formula	system	theory	remark	result
Ni2Si thermal ALD (NiCl2 → SiH3CH3) on Ni-terminated delta-Ni2Si(100) (b < a < c)	doses: 10 Pa for 2 s then 100 Pa for 10 s, with 5 s purges	a mean-field microkinetic model on r2SCAN+rVV10//rev-vdW-DF2 (worse than guessing on published processes)	this model missed its lab check; growth from the precursor alone may be false; some by-products' volatility is assumed; saturation is unsure, as dense layers rebuild the surface; unlimited, CVD-like growth from an endless supply of gas, off the film's composition, with solid NiCl2 favoured; the amount may depend on the film's assumed reach	net Ni GPC at 200 °C 31 atoms/nm²; net Si GPC at 200 °C 61 atoms/nm²
NiSi2 deposition by thermal ALD with successive exposures of silicon-terminated NiSi2(111) to Ni[MeC(NMe)2]2, SiHCl3 and H2	doses: 10 Pa for 2 s then 100 Pa for 10 s then 100 Pa for 10 s, with 5 s purges, Me-amd: N,N'-dimethylacetamidinate	a mean-field microkinetic model on r2SCAN+rVV10//rev-vdW-DF2 (worse than guessing on published processes)	this model missed its lab check; growth from the precursor alone may be false; the precursor already loosens a ligand as it lands; the model has no sink for the precursor's carbon, so any that stays limits growth; saturation is unsure, as dense layers rebuild the surface; no growth of NiSi2, with solid C favoured; that may be false, as this functional puts deposition too far uphill	net Ni GPC at 300 °C 0.055 atoms/nm²; net Si GPC at 300 °C 0.019 atoms/nm²